Simulation summary

At the rev-vdW-DF2 level, BiSbS3 (space group C2/m) shows an electron effective mass of 0.22 mₑ.